First-principles data

4H-silicon carbide, sulfur–titanium complex (S_C–Ti_Si), 4H polytype, charge +2, C3v symmetry, atom: the defect's S, with 3 Si and 1 Ti as neighbours | r2SCAN | single-atom spring constant k_max along the stiffest direction with all other atoms clamped: 19.1 eV/Å² | self-force constant along the middle principal axis with the rest of the lattice frozen: 18.8 eV/Å² | on-site IFC (softest axis, other atoms fixed): 16.1 eV/Å²
rearranged form of bare monoclinic HfO2(001), then modified (O replaced by 2 Cl: 0.9 per nm²), recoil ejection of HfCl from the surface, kick along the outward normal to the group HfCl as a whole, which has 4 Hf-O bonds to the surface and whose Hf lies 1.77 Å below the highest atom, 1.06 nm² cell at 0 K, one trajectory after a recoil of 20.65 eV | r2SCAN molecular dynamics (remark: may be off, as the trajectory didn't conserve energy well) | potential energy gained by the system at time 117.64 fs: 11.80 eV | potential energy gained by the system at time 144.55 fs: 13.68 eV | potential energy gained by the system at time 177.55 fs: 14.61 eV | potential energy gained by the system at time 222.55 fs: 15.10 eV | potential energy gained by the system at time 273.54 fs: 15.27 eV
Ga adatom on W(100) | RPBE (remark: the same calculation in r2SCAN+rVV10 missed its lab check on barriers) | Ea for hopping along the fast-diffusion direction: 1.050 eV | ΔE_hop, second easiest direction: 1.320 eV | Ea for exchange with a surface atom: 1.773 eV
fluorinated α-Al2O3(0001), with 15.3 F per nm², ligand transfer F* + SiCl4 → Cl* + SiFCl3, which hands Cl to a top Al atom (originally bonded to 3 O and 3 F; already with 2 Cl in place of as many F), 1.37 nm² cell | HSE06-D3(BJ)//r2SCAN+rVV10 (remark: not checked against measurements; a state may be metastable) | energy of the separated products relative to the separated reactants, in the most stable surface configuration found: 0.76 eV